* Mg2LaSi2 [P4/mmm]: WC density of electronic states g(E) within roughly 0.2 eV on either side of the Fermi level 0.327 states/eV per atom
* Mo3Ti [Fm-3m]: PBEsol+SOC density of electronic states g(E) within roughly 0.2 eV on either side of the Fermi level 0.770 states/eV per atom, average electron speed at the Fermi level 5.725 10⁵ m/s
* Al2GaTi3 [Cmmm]: HSE12s density of electronic states g(E) within roughly 0.2 eV on either side of the Fermi level 0.521 states/eV per atom
* TiHfN2 [Pmma], in the HfMoN2 lattice: LDA density of electronic states g(E) within roughly 0.2 eV on either side of the Fermi level 0.434 states/eV per atom
* PtNb [P4/nmm]: MS-PBEl density of electronic states g(E) within roughly 0.2 eV on either side of the Fermi level 0.643 states/eV per atom, average electron speed at the Fermi level 4.821 10⁵ m/s
* TaS2 [R-3m], -2.4% biaxial strain in the (0001) plane, other dimensions held: rVV10 density of electronic states g(E) within roughly 0.2 eV on either side of the Fermi level 0.476 states/eV per atom, average electron speed at the Fermi level 5.420 10⁵ m/s, strain energy per atom 14.34 meV atom⁻¹, average of the two in-plane principal stresses (tension taken as positive) -4.979 GPa
* Ca2CuZn3 [R-3m]: HSE06 density of electronic states g(E) within roughly 0.2 eV on either side of the Fermi level 0.470 states/eV per atom
* WPtNi2 [I-4m2]: WC density of electronic states g(E) within roughly 0.2 eV on either side of the Fermi level 0.669 states/eV per atom, average electron speed at the Fermi level 3.117 10⁵ m/s
* InRh2Zn [Fm-3m]: r2SCAN density of electronic states g(E) within roughly 0.2 eV on either side of the Fermi level 0.310 states/eV per atom
* Sr5Mg [P4/mmm], on the lattice of Ca5Mg: HSE06 density of electronic states g(E) within roughly 0.2 eV on either side of the Fermi level 0.844 states/eV per atom
* Sn3SiGe4 [R3m]: vdW-DF-cx density of electronic states g(E) within roughly 0.2 eV on either side of the Fermi level 0.135 states/eV per atom
* Zn2Ir3La [P6/mmm]: HSEsol density of electronic states g(E) within roughly 0.2 eV on either side of the Fermi level 0.439 states/eV per atom
* Ca2Rh3Mg [R-3m]: PBEsol+SOC density of electronic states g(E) within roughly 0.2 eV on either side of the Fermi level 0.819 states/eV per atom
* Y4AsTe3 [Cmmm]: r2SCAN density of electronic states g(E) within roughly 0.2 eV on either side of the Fermi level 0.411 states/eV per atom, polycrystalline shear modulus in the Voigt-Reuss-Hill approximation 36.85 GPa, Young's modulus (Voigt–Reuss–Hill average) 93.28 GPa, Voigt-Reuss-Hill Poisson ratio ν_VRH 0.266, longitudinal wave speed cL in a polycrystal 4.399 km s⁻¹, transverse sound velocity vt of the polycrystalline aggregate 2.485 km s⁻¹
* In2At3 [I41/amd]: HSE03 (remark: doubtful: the k-mesh, or the interpolation on it, may be too coarse) density of electronic states g(E) within roughly 0.2 eV on either side of the Fermi level 0.076 states/eV per atom
* MgZr2Pd3 [P4/mmm]: LDA+SOC density of electronic states g(E) within roughly 0.2 eV on either side of the Fermi level 0.845 states/eV per atom
* Ag4SrBaGe2Si2 [Amm2], +4.5% equibiaxial strain in (001): mBEEF density of electronic states g(E) within roughly 0.2 eV on either side of the Fermi level 0.357 states/eV per atom
* Hf3Pd [P4/mmm]: HSE06 density of electronic states g(E) within roughly 0.2 eV on either side of the Fermi level 0.831 states/eV per atom, average electron speed at the Fermi level 3.389 10⁵ m/s
* Pt2Sc3 [P-3m1]: mBEEF density of electronic states g(E) within roughly 0.2 eV on either side of the Fermi level 0.501 states/eV per atom
* Au3Ni [P4/mmm], -1.5% equibiaxial strain in (001): HSE06 density of electronic states g(E) within roughly 0.2 eV on either side of the Fermi level 0.331 states/eV per atom, average electron speed at the Fermi level 7.760 10⁵ m/s, strain energy per atom 1.658 meV atom⁻¹, average of the two in-plane principal stresses (tension taken as positive) -0.746 GPa
* Ni2Al [Fd-3m]: PBEsol+SOC density of electronic states g(E) within roughly 0.2 eV on either side of the Fermi level 1.141 states/eV per atom
* 1T-VTe2 [P-3m1]: TM density of electronic states g(E) within roughly 0.2 eV on either side of the Fermi level 0.790 states/eV per atom, average electron speed at the Fermi level 2.038 10⁵ m/s, spin polarization P close to the Fermi level 74.92 %, largest on-site spin moment 1.342 Bohr magnetons
* Sn2AgNi2 [P3m1]: BLYP density of electronic states g(E) within roughly 0.2 eV on either side of the Fermi level 0.413 states/eV per atom
* SnAgPdZr [F-43m]: HSE06 density of electronic states g(E) within roughly 0.2 eV on either side of the Fermi level 0.310 states/eV per atom, average electron speed at the Fermi level 7.558 10⁵ m/s, polycrystalline shear modulus in the Voigt-Reuss-Hill approximation 23.86 GPa, Young's modulus (Voigt–Reuss–Hill average) 67.54 GPa, c11 137.3 GPa, c12 131.2 GPa